LiTaO3 in P4/mbm, no. 127 / PBEsol / structural energy difference relative to the R3c form 90.55 meV/atom